First-principles data

Calculations on V_O in TiN(001)/a-ZrO2/TiN(001) with 5.2 additional O/nm² (in amorphous ZrO2, 4.1 Å from the outermost electrode layer at interface 1, site with 3 Zr nearest neighbours, areal density 8.6×10¹³ cm⁻²) with LAK (remark: one site in one model; only metastable here; includes a wider rearrangement of the stack; only its sign was checked against measurements) yield an electron injection barrier shift (positive = EWF increase) of -0.26 eV.
Calculations on vacant O site in a stack of non-crystalline Al2O3 between Ru(0001) contacts (in amorphous Al2O3, 3.6 Å from the outermost electrode layer at interface 2, site with 3 Al nearest neighbours, areal density 10.5×10¹³ cm⁻²) with r²SCAN (remark: one site in one model; only its sign was checked against measurements) yield an electron injection barrier shift (positive = EWF increase) of 0.05 eV.
With LAK, we obtain for V_O in TiN(001)/m-HfO2(010)/TiN(001) with 3.7×10¹⁴ cm⁻² extra O (interface #1, 4.3 Å from the electrode's outermost atomic layer, in the monoclinic phase of HfO2, CN = 4 (Hf), 9.4×10¹³/cm²) (remark: one site in one model; includes a wider rearrangement of the stack; only its sign was checked against measurements) an electron injection barrier shift (positive = EWF increase) of -0.22 eV.
With LAK, we obtain for a W vacancy in a stack of monoclinic HfO2(010) between W(110) electrodes with 5.6 more O per nm² (in the interfacial atomic layer of the electrode at interface 1, 1 O and 10 W nearest neighbours, areal density 9.4×10¹³ cm⁻²) (remark: one site in one model; only its sign was checked against measurements) an electron injection barrier shift (positive = EWF increase) of -0.11 eV.
With r²SCAN, we obtain for F_i in a supercell of m-HfO2(001) between Ti3AlC(001) electrode slabs (N = 7.5×10¹³ cm⁻², 2.0 Å from the electrode's outermost plane at interface 1) (remark: one site in one model; only its sign was checked against measurements) an electron injection barrier shift (positive = EWF increase) of 0.02 eV.
With r²SCAN, we obtain for N in place of O in the a-SiO2 stack between Mo(110) electrodes, with an added 1.8 O/nm² (1.5 Å from the outermost atomic plane of the electrode at interface 1, coordinated by 2 Mo and 1 Si, 8.9×10¹³ cm⁻²) (remark: one site in one model; includes a wider rearrangement of the stack; only its sign was checked against measurements) an electron injection barrier shift (positive = EWF increase) of -0.02 eV.
With LAK, we obtain for interstitial O in a stack of orthorhombic Hf0.5Zr0.5O2 between TiN(111) electrodes (N = 6.3×10¹³ cm⁻², 1.2 Å from the electrode's outermost plane at interface 2) (remark: one site in one model; the oxide holds a little charge at the Fermi level; only its sign was checked against measurements) an electron injection barrier shift (positive = EWF increase) of -0.02 eV.
With r²SCAN, we obtain for interstitial H in a stack of amorphous Al2O3 between TiN(001) electrodes with 5.2 more O per nm² (2.5 Å from the electrode's outer plane at interface 1, 8.6×10¹³ per cm²) (remark: one site in one model; only its sign was checked against measurements) an electron injection barrier shift (positive = EWF increase) of -0.35 eV.